Computed values

PET-MAD-S 1.6 (machine-learned potential) run on monoclinic Sc3AlN4 [C2/m] finished: mean lattice thermal conductivity at 300 K = 14.99 W/(m K), mean lattice thermal conductivity at 300 K with a single isotope of each element = 15.00 W/(m K)
r2SCAN meta-GGA run on rhombohedral perovskite KNbO3 finished: mean lattice thermal conductivity at 300 K = 9.327 W/(m K), lattice thermal conductivity across the c axis at 300 K = 9.509 W/(m K), lattice thermal conductivity along the c axis at 300 K = 8.963 W/(m K), mean lattice thermal conductivity at 300 K with a single isotope of each element = 9.383 W/(m K) [observed: KNbO3 (orthorhombic, Amm2): thermal conductivity 4 W/(m K)]
PET-MAD-S 1.6 (machine-learned potential) run on cubic InAl3As4 [P-43m], +1.6% uniaxial strain along [001] finished: mean lattice thermal conductivity at 300 K = 27.82 W/(m K), lattice thermal conductivity across the c axis at 300 K = 27.69 W/(m K), lattice thermal conductivity along the c axis at 300 K = 28.08 W/(m K), mean lattice thermal conductivity at 300 K with a single isotope of each element = 27.89 W/(m K)
PET-OMAD-S+D3(BJ) (machine-learned potential) run on chalcopyrite MgSiAs2 [I-42d], -0.8% biaxial strain in the (100) plane finished: mean lattice thermal conductivity at 300 K = 5.493 W/(m K), lattice thermal conductivity across the c axis at 300 K = 5.647 W/(m K), lattice thermal conductivity along the c axis at 300 K = 5.184 W/(m K), mean lattice thermal conductivity at 300 K with a single isotope of each element = 5.533 W/(m K)
r2SCAN meta-GGA run on tetragonal Sc2Au2SnGe [P-4m2] (remark: doubtful) finished: mean lattice thermal conductivity at 300 K = 9.583 W/(m K), mean lattice thermal conductivity at 300 K with a single isotope of each element = 9.642 W/(m K)
PET-OMAD-S (machine-learned potential) run on cubic Li2O [Fm-3m] finished: mean lattice thermal conductivity at 300 K = 18.74 W/(m K), mean lattice thermal conductivity at 300 K with a single isotope of each element = 19.30 W/(m K)
PET-OMat-S (machine-learned potential) run on MgZn2O3 [I-4m2], at 2 GPa finished: mean lattice thermal conductivity at 300 K = 33.21 W/(m K), lattice thermal conductivity across the c axis at 300 K = 36.64 W/(m K), mean lattice thermal conductivity at 300 K with a single isotope of each element = 35.80 W/(m K)
PET-OMAD-S (machine-learned potential) run on cubic CaMg3Si2 [Pn-3m] finished: mean lattice thermal conductivity at 300 K = 2.789 W/(m K), mean lattice thermal conductivity at 300 K with a single isotope of each element = 2.821 W/(m K)
PET-OMAD-S (machine-learned potential) run on cubic diamond (C), -2.4% biaxial strain in the (110) plane finished: mean lattice thermal conductivity at 300 K = 2450 W/(m K), mean lattice thermal conductivity at 300 K with a single isotope of each element = 3186 W/(m K) [observed: unstrained C (diamond, Fd-3m): thermal conductivity 2100 W/(m K) (typical value)]
r2SCAN meta-GGA run on Na4HgSb2 [R-3m] finished: mean lattice thermal conductivity at 300 K = 1.149 W/(m K), lattice thermal conductivity across the c axis at 300 K = 1.239 W/(m K), lattice thermal conductivity along the c axis at 300 K = 0.969 W/(m K), mean lattice thermal conductivity at 300 K with a single isotope of each element = 1.151 W/(m K)
PET-MAD-S 1.6 (machine-learned potential) run on trigonal MgCO3 [P321], -1% uniaxial strain along [0001] finished: mean lattice thermal conductivity at 300 K = 9.045 W/(m K), lattice thermal conductivity across the c axis at 300 K = 9.659 W/(m K), lattice thermal conductivity along the c axis at 300 K = 7.816 W/(m K), mean lattice thermal conductivity at 300 K with a single isotope of each element = 9.137 W/(m K) [observed: unstrained MgCO3 (magnesite, R-3c): thermal conductivity 5.83 W/(m K), thermal conductivity 5.84 W/(m K) (293 K)]
r2SCAN meta-GGA run on CdTe finished: mean lattice thermal conductivity at 300 K = 6.488 W/(m K), mean lattice thermal conductivity at 300 K with a single isotope of each element = 6.627 W/(m K) [observed: thermal conductivity 6.28 W/(m K) (lattice part)]
r2SCAN meta-GGA run on tetragonal CsNa2CuO2 [I4/mmm] finished: mean lattice thermal conductivity at 300 K = 2.050 W/(m K), lattice thermal conductivity across the c axis at 300 K = 2.441 W/(m K), lattice thermal conductivity along the c axis at 300 K = 1.269 W/(m K), mean lattice thermal conductivity at 300 K with a single isotope of each element = 2.054 W/(m K)
PET-OMAD-S (machine-learned potential) run on trigonal TiSi2C3 [P3m1], at 10 GPa finished: mean lattice thermal conductivity at 300 K = 126.1 W/(m K), lattice thermal conductivity across the c axis at 300 K = 159.4 W/(m K), lattice thermal conductivity along the c axis at 300 K = 59.40 W/(m K), mean lattice thermal conductivity at 300 K with a single isotope of each element = 142.6 W/(m K)
DFT (PBEsol) run on ZnCN2 [R-3m] (remark: doubtful: two programs disagree under PBEsol) finished: mean lattice thermal conductivity at 300 K = 4.976 W/(m K), lattice thermal conductivity across the c axis at 300 K = 4.194 W/(m K), lattice thermal conductivity along the c axis at 300 K = 6.541 W/(m K), mean lattice thermal conductivity at 300 K with a single isotope of each element = 5.008 W/(m K)
r2SCAN meta-GGA run on trigonal NaIrSe2 [P-3m1] finished: mean lattice thermal conductivity at 300 K = 9.661 W/(m K), lattice thermal conductivity across the c axis at 300 K = 13.71 W/(m K), lattice thermal conductivity along the c axis at 300 K = 1.552 W/(m K), mean lattice thermal conductivity at 300 K with a single isotope of each element = 9.825 W/(m K)
r2SCAN meta-GGA run on orthorhombic MgZn3O4 [Cmmm], -2.4% uniaxial strain along [100] finished: mean lattice thermal conductivity at 300 K = 10.29 W/(m K), mean lattice thermal conductivity at 300 K with a single isotope of each element = 10.43 W/(m K)
r2SCAN meta-GGA run on SrO2 [C2/c] finished: mean lattice thermal conductivity at 300 K = 4.146 W/(m K), mean lattice thermal conductivity at 300 K with a single isotope of each element = 4.153 W/(m K)
PET-OMAD-S (machine-learned potential) run on tetragonal PbO [I4/m] finished: mean lattice thermal conductivity at 300 K = 1.760 W/(m K), lattice thermal conductivity across the c axis at 300 K = 0.709 W/(m K), lattice thermal conductivity along the c axis at 300 K = 3.862 W/(m K), mean lattice thermal conductivity at 300 K with a single isotope of each element = 1.763 W/(m K) [observed: PbO (phase not stated): thermal conductivity 2.77 W/(m K) (ceramic, 311 K, bulk density 7.98 g/cm3, not fully dense), thermal conductivity 2.8 W/(m K) (298 K)]
PET-OMat-S (machine-learned potential) run on rhombohedral MgCN2 [R-3m] finished: mean lattice thermal conductivity at 300 K = 17.03 W/(m K), lattice thermal conductivity across the c axis at 300 K = 15.75 W/(m K), lattice thermal conductivity along the c axis at 300 K = 19.60 W/(m K), mean lattice thermal conductivity at 300 K with a single isotope of each element = 17.52 W/(m K)
PET-MAD-S 1.6 (machine-learned potential) run on Mg3ZnO4 [C2/m] finished: mean lattice thermal conductivity at 300 K = 13.21 W/(m K), mean lattice thermal conductivity at 300 K with a single isotope of each element = 13.73 W/(m K)
PET-OMAD-S (machine-learned potential) run on orthorhombic Hf3N2O3 [Cmcm] finished: mean lattice thermal conductivity at 300 K = 14.49 W/(m K), mean lattice thermal conductivity at 300 K with a single isotope of each element = 14.55 W/(m K)
DFT (PBEsol) run on orthorhombic Ba4HfSnO8 [Cmmm] finished: mean lattice thermal conductivity at 300 K = 3.696 W/(m K), mean lattice thermal conductivity at 300 K with a single isotope of each element = 3.704 W/(m K)
r2SCAN meta-GGA run on γ-Mg2GeO4 finished: mean lattice thermal conductivity at 300 K = 36.49 W/(m K), mean lattice thermal conductivity at 300 K with a single isotope of each element = 38.18 W/(m K)
PET-OMAD-S (machine-learned potential) run on orthorhombic Mg4ZnO5 [Immm], at 6 GPa finished: mean lattice thermal conductivity at 300 K = 20.68 W/(m K), mean lattice thermal conductivity at 300 K with a single isotope of each element = 21.77 W/(m K)
PET-OMat-S (machine-learned potential) run on rhombohedral Al2AsBi [R3m] finished: mean lattice thermal conductivity at 300 K = 9.494 W/(m K), lattice thermal conductivity across the c axis at 300 K = 11.69 W/(m K), lattice thermal conductivity along the c axis at 300 K = 5.098 W/(m K), mean lattice thermal conductivity at 300 K with a single isotope of each element = 9.494 W/(m K)
PET-OMat-S (machine-learned potential) run on tetragonal TiSiC2 [P-4m2], at 15 GPa finished: mean lattice thermal conductivity at 300 K = 49.69 W/(m K), lattice thermal conductivity across the c axis at 300 K = 64.54 W/(m K), lattice thermal conductivity along the c axis at 300 K = 20.00 W/(m K), mean lattice thermal conductivity at 300 K with a single isotope of each element = 51.88 W/(m K)
PET-MAD-S 1.6+D3(BJ) (machine-learned potential) run on tetragonal In2GaP2As [I-4m2], +1.5% biaxial strain in the (001) plane finished: mean lattice thermal conductivity at 300 K = 21.78 W/(m K), lattice thermal conductivity across the c axis at 300 K = 24.79 W/(m K), mean lattice thermal conductivity at 300 K with a single isotope of each element = 21.94 W/(m K)
r2SCAN meta-GGA run on CaF2 [Fm-3m] (remark: doubtful) finished: mean lattice thermal conductivity at 300 K = 10.97 W/(m K), mean lattice thermal conductivity at 300 K with a single isotope of each element = 11.04 W/(m K) [observed: thermal conductivity 9.7 W/(m K) (Kodak Irtran 3)]
DFT (PBEsol) run on orthorhombic InGaSe2 [Pmn2_1] finished: mean lattice thermal conductivity at 300 K = 3.253 W/(m K), mean lattice thermal conductivity at 300 K with a single isotope of each element = 3.282 W/(m K)
r2SCAN meta-GGA run on cubic GaN finished: mean lattice thermal conductivity at 300 K = 210.3 W/(m K), mean lattice thermal conductivity at 300 K with a single isotope of each element = 299.2 W/(m K) [observed: GaN (wurtzite, P63mc): thermal conductivity 2.25 W/(cm K) (300 K)]
PET-MAD-S 1.6 (machine-learned potential) run on CuPO4 [I-4] finished: mean lattice thermal conductivity at 300 K = 13.03 W/(m K), lattice thermal conductivity across the c axis at 300 K = 16.42 W/(m K), lattice thermal conductivity along the c axis at 300 K = 6.248 W/(m K), mean lattice thermal conductivity at 300 K with a single isotope of each element = 13.11 W/(m K)